crystal & case & functional & remark & initial-state average ICOHP of the back bonds to Mo left unbroken, for surface Mo that gains 1 added S neighbors [eV] & ⟨ICOHP⟩ of intact Mo–Mo backbonds, after modification, surface Mo with 1 added S [eV] \\
\hline
Mo(100) slab, initially bare, with S surface coverage of 7.6 atoms per square nanometre & 0.79 nm² cell & r2SCAN+rVV10 & from a provisional projection; r2SCAN+rVV10's magnetism here may be an artefact & -2.10 & -1.94 \\